Q: What does ωB97M-V//ωB97X-D3(BJ) give for the CHBr⁺ + I + 2e⁻ channel in electron ionization of gaseous CHBrI (remark: not checked against measurements)?
A: The 0 K thermochemical limit for the reaction is 11.29 eV.

Q: What does r2SCAN-D4//ωB97X-D3(BJ) give for the gas-phase dipolar dissociation NSi<sub>2</sub>H<sub>6</sub> + e⁻ → SiH<sub>3</sub>N⁺ (rearranged) + SiH<sub>3</sub>⁻ + e⁻ (parent molecule: disilylaminyl radical) (remark: not checked against measurements)?
A: The 0 K thermochemical limit for the reaction is 9.69 eV.

Q: What does ωB97M-V//ωB97X-D3(BJ) give for the CH<sub>2</sub>Cl⁺ + Cl + 2e⁻ channel in electron ionization of gaseous CH<sub>2</sub>Cl<sub>2</sub>?
A: The 0 K thermochemical limit for the reaction is 12.03 eV.

Q: What does PBE0-D3(BJ)//ωB97X-D3(BJ) give for the production of SiH<sub>3</sub>⁻ plus SiCl<sub>3</sub> by dissociative attachment of a free electron to vapor-phase Si(SiH<sub>3</sub>)Cl<sub>3</sub> (remark: not checked against measurements)?
A: The 0 K thermochemical limit for the reaction is 1.88 eV.

Task: estimate the r2SCAN-D4//ωB97X-D3(BJ) result for the gas-phase dissociative electron attachment e⁻ + P(OMe)3 → P(OMe)2 + OCH3⁻ (remark: not checked against measurements).
Answer: 0 K thermochemical limit for the reaction 2.27 eV

Task: estimate the B2GP-PLYP-D3(BJ)//ωB97X-D3(BJ) result for the CHBrI + H⁻ channel of DEA to gaseous CH<sub>2</sub>BrI (remark: not checked against measurements).
Answer: 0 K thermochemical limit for the reaction 3.52 eV

Task: estimate the CCSD(T)//ωB97X-D3(BJ) result for dissociative electron ionisation of an isolated BHI molecule giving neutral BH, I⁺ and 2 outgoing electrons (remark: not checked against measurements).
Answer: 0 K thermochemical limit for the reaction 12.91 eV

Q: What does PBE0-D3(BJ)//ωB97X-D3(BJ) give for the gas-phase ion-pair formation e⁻ + V(NMe2)3 → V(NMe2)2⁺ + NMe2⁻ + e⁻ (remark: not checked against measurements)?
A: The 0 K thermochemical limit for the reaction is 8.57 eV.

Q: What does B2GP-PLYP-D3(BJ)//ωB97X-D3(BJ) give for the Zn(SiH<sub>3</sub>)⁺ + H + 2e⁻ channel in electron ionization of gaseous ZnH(SiH<sub>3</sub>) (remark: not checked against measurements)?
A: The 0 K thermochemical limit for the reaction is 9.90 eV.

Task: estimate the CCSD(T)//ωB97X-D3(BJ) result for the gas-phase dissociative ionization e⁻ + InMe(SiH3) → InMe + SiH3⁺ + 2 e⁻ (remark: not checked against measurements).
Answer: 0 K thermochemical limit for the reaction 9.11 eV

Q: What does r2SCAN-D4//ωB97X-D3(BJ) give for the gas-phase dissociative electron attachment e⁻ + MoS3 → MoS2⁻ + S (remark: not checked against measurements)?
A: The 0 K thermochemical limit for the reaction is 1.83 eV.

Task: estimate the B2GP-PLYP-D3(BJ)//ωB97X-D3(BJ) result for the gas-phase ion-pair formation e⁻ + MeSO3H → CH3SO3⁺ (rearranged) + H⁻ + e⁻ (parent molecule: methanesulfonic acid) (remark: not checked against measurements).
Answer: 0 K thermochemical limit for the reaction 12.52 eV

Task: estimate the PBE0-D3(BJ)//ωB97X-D3(BJ) result for the gas-phase dissociative electron attachment e⁻ + ZnCl(NEtMe) → ZnCl⁻ + NEtMe (remark: not checked against measurements).
Answer: 0 K thermochemical limit for the reaction 0.67 eV

Q: What does r2SCAN-D4//ωB97X-D3(BJ) give for the gas-phase electron-impact dissociative ionization PbO + e⁻ → Pb⁺ + O + 2e⁻ (remark: not checked against measurements)?
A: The 0 K thermochemical limit for the reaction is 11.21 eV.

Task: estimate the PBE0-D3(BJ)//ωB97X-D3(BJ) result for the gas-phase dissociative electron attachment e⁻ + HfF2(OH) → HfF(OH) + F⁻ (remark: not checked against measurements).
Answer: 0 K thermochemical limit for the reaction 3.45 eV

Task: estimate the r2SCAN-D4//ωB97X-D3(BJ) result for the gas-phase ion-pair formation e⁻ + TaCl3(NMe2) → TaCl2(NMe2)⁺ + Cl⁻ + e⁻ (remark: not checked against measurements).
Answer: 0 K thermochemical limit for the reaction 7.46 eV

Q: What does CCSD(T)//ωB97X-D3(BJ) give for the CFBr<sub>2</sub>⁺ + F + 2e⁻ channel in electron ionization of gaseous CF<sub>2</sub>Br<sub>2</sub>?
A: The 0 K thermochemical limit for the reaction is 12.84 eV.

Q: What does ωB97M-V//ωB97X-D3(BJ) give for the gas-phase dissociative electron attachment e⁻ + Ir(NMe2)2 → Ir(NMe2) + NMe2⁻ (remark: not checked against measurements)?
A: The 0 K thermochemical limit for the reaction is 2.82 eV.

Q: What does r2SCAN-D4//ωB97X-D3(BJ) give for the gas-phase dissociative electron attachment e⁻ + AlBr3(py) → AlBr2(py)⁻ (as loosely held pieces) + Br (py: pyridine) (remark: not checked against measurements; a ground state's spin is unsure)?
A: The 0 K thermochemical limit for the reaction is 3.23 eV.

Q: What does B2GP-PLYP-D3(BJ)//ωB97X-D3(BJ) give for the Rh(OH)<sub>2</sub> + O⁻ channel of DEA to gaseous RhO(OH)<sub>2</sub> (remark: not checked against measurements)?
A: The 0 K thermochemical limit for the reaction is 2.82 eV.

Q: What does B2GP-PLYP-D3(BJ)//ωB97X-D3(BJ) give for the gas-phase dissociative electron attachment e⁻ + Co(SiCl3)(CO)4 → Co(CO)4 + SiCl3⁻ (remark: not checked against measurements; the double hybrid and the other functionals disagree; spin-contaminated)?
A: The 0 K thermochemical limit for the reaction is 1.53 eV.

Q: What does r2SCAN-D4//ωB97X-D3(BJ) give for the electron-induced cleavage of a free Ge(OH)<sub>2</sub> molecule into neutral Ge(OH), the OH⁺ fragment ion and 2 outgoing electrons (remark: not checked against measurements)?
A: The 0 K thermochemical limit for the reaction is 17.45 eV.

Task: estimate the r2SCAN-D4//ωB97X-D3(BJ) result for the gas-phase dissociative ionization e⁻ + Nb(NtBu) → Nb + NtBu⁺ (rearranged) + 2 e⁻ (remark: not checked against measurements).
Answer: 0 K thermochemical limit for the reaction 10.98 eV

Task: estimate the PBE0-D3(BJ)//ωB97X-D3(BJ) result for the electron-induced dipolar dissociation of gaseous CrO<sub>2</sub>(OH)<sub>2</sub> into CrO<sub>2</sub>(OH)⁺ and OH⁻ (remark: not checked against measurements).
Answer: 0 K thermochemical limit for the reaction 12.07 eV